Relaxed structures from a DFT study of As on Si's site next to vanadium (V, which isn't a vacancy) on Si's site in SiC (P63mc)

They can include metastable forms and reference structures, such as a clean host or a free molecule. Learned potentials proposed many of the starting structures, and made any amorphous part.

A periodic cell (AsC200Si198V, net moment 2 μB), relaxed in r2SCAN:
400
Lattice="15.3893 0 0 -7.6947 13.3275 0 0 0 20.1545" pbc="T T T"
Si 3.077 0 0
Si 6.156 0.001 0
Si 9.234 0.001 0.001
Si -1.54 2.665 0.018
Si 6.156 5.332 -0.002
Si -1.54 7.996 0
Si 4.617 7.997 -0.002
Si 7.694 7.996 -0.002
Si -3.079 10.662 0
Si 0 10.662 0
C 3.078 -0.001 1.889
C 6.155 0 1.889
C 9.233 0 1.89
C 1.549 2.669 1.875
C 4.619 2.667 1.885
C 7.692 2.667 1.886
C 10.761 2.67 1.874
C 13.849 2.665 1.923
C 0.008 5.338 1.875
C 3.08 5.332 1.886
C 6.155 5.332 1.887
C 9.231 5.332 1.887
C 12.302 5.338 1.874
C -1.54 7.997 1.889
C 1.541 7.999 1.885
C 4.617 7.996 1.887
C 7.694 7.996 1.887
C 10.769 7.998 1.886
C -3.079 10.662 1.889
C 0 10.662 1.889
C 3.077 10.659 1.886
C 6.155 10.66 1.887
C 9.233 10.659 1.886
C 4.614 13.316 1.874
C 7.696 13.316 1.874
Si 0.025 1.76 2.514
Si 3.083 1.778 2.515
Si 6.156 1.778 2.518
Si 9.229 1.779 2.519
Si 12.281 1.76 2.517
Si 1.538 4.442 2.508
Si 4.618 4.443 2.516
Si 7.694 4.443 2.518
Si 10.772 4.442 2.515
Si -1.542 4.474 2.514
Si -3.083 7.11 2.519
Si 0.003 7.112 2.515
Si 3.079 7.109 2.516
Si 6.156 7.108 2.518
Si 9.232 7.108 2.518
Si -4.619 9.773 2.518
Si -1.539 9.774 2.518
Si 1.54 9.774 2.518
Si 4.617 9.773 2.518
Si 7.694 9.773 2.518
Si -6.157 12.434 2.519
Si -3.078 12.439 2.518
Si 0 12.44 2.519
Si 3.077 12.435 2.519
Si 6.155 12.44 2.515
C 0.129 1.7 4.361
C 12.175 1.699 4.362
C 3.109 1.777 4.414
C 6.156 1.777 4.414
C 9.204 1.778 4.415
C 1.54 4.444 4.411
C 4.619 4.444 4.415
C 7.692 4.444 4.415
C 10.771 4.443 4.413
C -1.542 4.593 4.361
C -3.094 7.132 4.415
C 0.015 7.135 4.414
C 3.08 7.109 4.415
C 6.155 7.108 4.415
C 9.231 7.109 4.415
C -4.617 9.774 4.414
C -1.539 9.777 4.415
C 1.538 9.774 4.414
C 4.617 9.771 4.415
C 7.694 9.771 4.415
C -6.143 12.414 4.415
C -3.075 12.438 4.415
C -0.003 12.438 4.415
C 3.064 12.413 4.415
C 6.155 12.438 4.413
V 13.844 2.662 4.915
Si 6.156 0 5.035
Si 9.231 -0.001 5.033
Si 1.558 2.652 5
Si 4.628 2.667 5.035
Si 7.686 2.666 5.037
Si 10.754 2.655 5.03
Si 3.079 5.332 5.031
Si 6.157 5.333 5.036
Si 9.234 5.331 5.035
Si -3.081 5.352 5.029
Si -0.003 5.355 5
Si -1.542 8.001 5.031
Si 1.546 8.006 5.035
Si 4.619 7.997 5.036
Si 7.694 7.996 5.036
Si 10.766 8.004 5.037
Si -3.079 10.662 5.035
Si 0 10.663 5.035
Si 3.074 10.655 5.037
Si 6.155 10.663 5.035
Si 9.237 10.653 5.037
Si -7.678 13.315 5.029
Si -4.614 13.323 5.031
Si 4.598 13.317 5.03
C 3.081 -0.001 6.925
C 6.156 0 6.927
C 9.233 0 6.927
C 1.573 2.648 6.914
C 4.621 2.665 6.928
C 7.692 2.667 6.929
C 10.768 2.665 6.928
C -3.081 5.335 6.929
C 3.079 5.332 6.928
C 6.156 5.331 6.928
C 9.233 5.331 6.928
C 0.001 5.37 6.914
C -1.538 8 6.925
C 1.541 8.001 6.928
C 4.617 7.997 6.928
C 7.694 7.996 6.928
C 10.77 7.998 6.929
C -3.078 10.663 6.927
C 0 10.663 6.927
C 3.077 10.66 6.929
C 6.155 10.662 6.928
C 9.234 10.659 6.929
C -7.693 13.323 6.929
C 4.613 13.324 6.928
C 13.815 2.646 6.985
Si 1.541 0.862 7.562
Si 4.62 0.887 7.558
Si 7.696 0.889 7.557
Si 10.773 0.889 7.557
Si 13.846 0.872 7.564
As -0.013 3.547 7.559
Si 3.102 3.562 7.564
Si 6.16 3.555 7.56
Si 9.232 3.554 7.558
Si 12.294 3.559 7.564
Si -1.561 6.236 7.562
Si 1.558 6.237 7.564
Si 4.622 6.223 7.559
Si 7.695 6.22 7.558
Si 10.768 6.222 7.559
Si -3.081 8.888 7.557
Si 0 8.889 7.558
Si 3.081 8.889 7.56
Si 6.156 8.886 7.558
Si 9.232 8.885 7.56
Si -4.617 11.547 7.557
Si 4.615 11.55 7.558
Si 7.694 11.546 7.559
Si -1.539 11.551 7.557
Si 1.54 11.552 7.557
C 1.538 0.888 9.456
C 4.617 0.889 9.454
C 7.695 0.889 9.454
C 10.773 0.889 9.456
C 13.851 0.877 9.466
C 0.01 3.56 9.509
C 3.081 3.555 9.457
C 6.156 3.555 9.456
C 9.231 3.555 9.455
C 12.302 3.56 9.466
C -1.54 6.22 9.456
C 1.541 6.222 9.457
C 4.617 6.22 9.455
C 7.694 6.22 9.454
C 10.771 6.221 9.456
C -3.078 8.885 9.454
C 0 8.886 9.454
C 3.078 8.885 9.456
C 6.156 8.885 9.454
C 9.233 8.885 9.456
C 4.616 11.548 9.455
C 7.695 11.548 9.456
C -4.617 11.55 9.454
C -1.539 11.551 9.453
C 1.539 11.551 9.454
Si 6.157 0 10.077
Si 9.234 0.001 10.077
Si 1.562 2.654 10.097
Si 4.623 2.664 10.08
Si 7.695 2.665 10.078
Si 10.766 2.666 10.082
Si 13.827 2.652 10.089
Si 3.082 5.334 10.083
Si 6.157 5.332 10.079
Si 9.232 5.331 10.078
Si 12.305 5.333 10.085
Si 0.002 5.357 10.097
Si -4.618 7.997 10.079
Si -1.54 8.001 10.08
Si 1.54 8.003 10.08
Si 4.618 7.998 10.079
Si 7.694 7.997 10.078
Si -6.156 10.661 10.079
Si -3.077 10.663 10.077
Si 0 10.664 10.077
Si 3.077 10.663 10.078
Si 6.155 10.661 10.078
Si -4.613 13.324 10.08
Si 4.613 13.323 10.082
Si 7.693 13.322 10.085
C 0.002 -0.001 11.972
C 3.078 0 11.968
C 6.156 0 11.966
C 9.233 0 11.967
C 12.31 -0.001 11.971
C -1.539 2.666 11.971
C 1.541 2.665 11.975
C 4.617 2.665 11.968
C 7.694 2.665 11.967
C 10.771 2.665 11.971
C -3.078 5.333 11.972
C 0 5.333 11.975
C 3.078 5.331 11.969
C 6.156 5.331 11.967
C 9.233 5.331 11.967
C -4.617 7.997 11.967
C -1.539 7.997 11.968
C 1.539 7.997 11.968
C 4.617 7.997 11.967
C 7.694 7.997 11.967
C -6.155 10.662 11.967
C -3.078 10.662 11.966
C 0 10.662 11.966
C 3.077 10.662 11.967
C 6.156 10.662 11.967
Si -0.001 1.774 12.603
Si 3.082 1.774 12.603
Si 6.157 1.776 12.598
Si 9.232 1.776 12.6
Si 12.308 1.775 12.602
Si -1.542 4.444 12.603
Si 1.541 4.444 12.603
Si 4.619 4.443 12.599
Si 7.695 4.442 12.598
Si 10.771 4.443 12.6
Si -3.079 7.11 12.601
Si -0.001 7.113 12.603
Si 3.079 7.11 12.599
Si 6.156 7.109 12.598
Si 9.233 7.109 12.598
Si -4.617 9.774 12.598
Si -1.539 9.775 12.598
Si 1.539 9.775 12.598
Si 4.616 9.774 12.598
Si 7.695 9.773 12.598
Si -6.155 12.438 12.601
Si -3.077 12.438 12.598
Si 0 12.439 12.598
Si 3.076 12.439 12.6
Si 6.155 12.438 12.6
C 0 1.777 14.495
C 3.078 1.777 14.495
C 6.155 1.777 14.492
C 9.233 1.777 14.494
C 12.311 1.777 14.495
C -1.539 4.443 14.495
C 1.539 4.443 14.495
C 4.617 4.442 14.493
C 7.694 4.442 14.492
C 10.772 4.443 14.494
C -3.078 7.109 14.494
C 0 7.109 14.495
C 3.077 7.109 14.493
C 6.155 7.108 14.492
C 9.233 7.109 14.492
C -4.617 9.774 14.492
C -1.539 9.774 14.493
C 1.538 9.774 14.492
C 4.616 9.774 14.492
C 7.695 9.774 14.492
C -6.155 12.439 14.494
C -3.078 12.439 14.493
C -0.001 12.439 14.493
C 3.077 12.439 14.494
C 6.155 12.439 14.494
Si -0.001 -0.001 15.118
Si 3.078 -0.001 15.118
Si 6.156 0 15.117
Si 9.233 0 15.117
Si 12.311 0 15.118
Si -1.54 2.665 15.119
Si 1.539 2.665 15.119
Si 4.618 2.665 15.117
Si 7.694 2.665 15.116
Si 10.772 2.666 15.118
Si -3.079 5.331 15.118
Si -0.001 5.331 15.119
Si 3.079 5.332 15.116
Si 6.156 5.331 15.116
Si 9.233 5.332 15.116
Si -4.617 7.997 15.116
Si -1.54 7.998 15.118
Si 1.539 7.998 15.117
Si 4.617 7.997 15.116
Si 7.695 7.997 15.116
Si -6.156 10.662 15.116
Si -3.078 10.662 15.117
Si 0 10.663 15.117
Si 3.077 10.662 15.116
Si 6.156 10.661 15.116
C -0.001 0 17.006
C 3.078 0 17.005
C 6.155 0 17.005
C 9.233 0 17.005
C 12.311 0 17.006
C -1.539 2.666 17.006
C 1.538 2.666 17.006
C 4.617 2.665 17.004
C 7.694 2.665 17.003
C 10.772 2.666 17.006
C -3.079 5.331 17.006
C 0 5.331 17.006
C 3.078 5.332 17.003
C 6.155 5.331 17.003
C 9.232 5.332 17.002
C -4.617 7.997 17.004
C -1.539 7.997 17.005
C 1.539 7.997 17.004
C 4.617 7.997 17.003
C 7.694 7.997 17.003
C -6.156 10.662 17.004
C -3.078 10.662 17.005
C 0 10.662 17.005
C 3.077 10.662 17.003
C 6.155 10.661 17.002
Si 1.539 0.888 17.636
Si 4.617 0.889 17.636
Si 7.694 0.889 17.636
Si 10.772 0.888 17.636
Si 13.85 0.89 17.639
Si -0.002 3.553 17.639
Si 3.079 3.555 17.634
Si 6.156 3.555 17.635
Si 9.232 3.555 17.634
Si 12.312 3.553 17.639
Si -1.54 6.22 17.636
Si 1.54 6.22 17.634
Si 4.617 6.22 17.635
Si 7.694 6.22 17.635
Si 10.771 6.22 17.634
Si -3.079 8.885 17.636
Si 0 8.886 17.636
Si 3.078 8.885 17.635
Si 6.156 8.885 17.635
Si 9.233 8.885 17.635
Si 4.617 11.549 17.634
Si 7.694 11.549 17.634
Si -4.617 11.55 17.636
Si -1.539 11.551 17.636
Si 1.539 11.551 17.636
C 1.539 0.888 19.528
C 4.617 0.889 19.531
C 7.694 0.889 19.531
C 10.771 0.888 19.528
C 13.85 0.89 19.534
C -0.002 3.553 19.534
C 3.08 3.556 19.525
C 6.155 3.555 19.528
C 9.23 3.556 19.525
C 12.312 3.553 19.534
C -1.54 6.221 19.528
C 1.541 6.221 19.525
C 4.617 6.22 19.529
C 7.693 6.22 19.529
C 10.769 6.221 19.525
C -3.079 8.885 19.531
C 0 8.885 19.531
C 3.078 8.885 19.528
C 6.155 8.884 19.529
C 9.232 8.885 19.529
C 4.617 11.547 19.525
C 7.694 11.547 19.525
C -4.617 11.55 19.531
C -1.539 11.551 19.531
C 1.539 11.551 19.531
Si 1.542 2.667 20.149
Si 10.768 2.667 20.15
Si 0.003 5.334 20.148
Si 12.307 5.334 20.149
Si 4.616 13.323 20.15
Si 7.694 13.323 20.149
Si 4.617 2.667 20.152
Si 7.694 2.667 20.152
Si 3.079 5.332 20.151
Si 9.232 5.332 20.152
Si 1.54 7.997 20.152
Si 10.77 7.996 20.152
Si 3.078 10.661 20.152
Si 6.155 10.661 20.152
Si 9.232 10.661 20.152
